Calculated properties

PBE-D3 run on HF in the presence of trifluoroacetic acid (TFA) at 260 °C and 10000 Pa (remark: the pressure is the additive's, beside 1,000 Pa of HF) finished: helper's saddle energy on nitride = -0.64 eV, helper's share of the nitride's rate = 0.90, helper's saddle energy on oxide = 0.03 eV, log10 of the nitride's etch rate in nm/min = 0.53, log10 of the selectivity for nitride = 3.83